1. face-centered cubic Pt, substitutional Mo impurity (Mo_Pt), site fraction 1/27: r2SCAN+SOC DOS near E_F (about ±0.4 eV) 1.218 states/eV per atom
2. hexagonal PtAg₅ (space group P-62m, #189), (10-10) surface plane, d_slab = 8.5 Å: r2SCAN+SOC electron work function 4.18 eV
3. cubic Hf₃N₄, Ni substitutional on Hf (Ni_Hf), site fraction 1/12: PBEsol+DMFT long-time d-shell moment in the paramagnet (maximum over sites) 0.981 μB, largest instantaneous d-shell magnetic moment 1.401 μB
4. trigonal Nb₃TeCl₇ (space group P-3m1, #164), 2D slab, 1-layer: r2SCAN+D3(BJ) computed E_gap 0.99 eV